When HgSO4 [F-43m] is calculated with DFT-LDA (remark: doubtful: it includes the strain energy of another functional's geometry), the formation energy per atom is -1.13 eV atom⁻¹. In the lab, HgSO4 (Pmn21) shows a formation enthalpy of -707.5 kJ/mol, or -1.222 eV/atom (298 K).

We ran DFT-LDA on the scandium silver selenide ScAgSe2 [R3m] (remark: doubtful: it includes the strain energy of another functional's geometry) and found that its formation energy per atom is -1.07 eV atom⁻¹.

When the zirconium tantalum carbide ZrTa2C3 [C2/m] (C2/m atomic arrangement) is calculated with DFT (PBEsol) (remark: doubtful: it includes the strain energy of another functional's geometry), the formation energy per atom is -0.80 eV atom⁻¹.

We ran DFT (r2SCAN) on C15 MgZn2 and found that its formation energy per atom is -0.15 eV atom⁻¹. Experimentally, MgZn2 (MgZn2 type (C14), P63/mmc) has a formation enthalpy of -32.7 kJ/mol, or -0.113 eV/atom (298 K).

When the titanium tungsten nitride TiWN2 [P4/mmm] is calculated with DFT (PBE) (remark: doubtful: it includes the strain energy of another functional's geometry), the formation energy per atom is -0.75 eV atom⁻¹.

We ran PET-OMat-S (machine-learned potential) on InAlAsBi [Pmm2] and found that its formation energy per atom is -0.09 eV atom⁻¹.

We ran DFT (PBE) on NbRu2Ir [Fm-3m] and found that its formation energy per atom is 0.14 eV atom⁻¹.

We ran DFT (PBEsol) on δ-Pd2Al3 [P-3m1] and found that its formation energy per atom is -0.79 eV atom⁻¹.